## InGaZnO<sub>4</sub> in a low-density amorphous state at 5.24 g/cm³, Ga atom (bonded to 4 O; 3.22 Å from the defect) at an O vacancy (charge 0; the missing O was bonded to 2 In and 1 Zn; nearest metals In at 1.6 Å, In at 1.7 Å, Zn at 2.2 Å, Ga at 3.2 Å and Zn at 3.3 Å)
r²SCAN results
remark: not checked against measurements; a learned potential made the glass; with the core hole its sign may differ
Ga 1s binding energy shift in the initial-state approximation, relative to the Ga mean in the pristine film: 0.12 eV
initial-state Ga 1s core-level shift (CLS) from the same atom's binding energy in the pristine structure: 0.21 eV